{"compound": "m-hafnium oxide", "system": "point defect W_Hf, N↑ − N↓ equivalent to 0 μB at q = +2 and 1 μB at q = +1", "method": "HISS", "mass-weighted displacement ΔQ between the charge states (+2/+1) [amu^½ Å]": 1.59, "largest displacement of an atom between the charge states (+2/+1) [Å]": 0.12}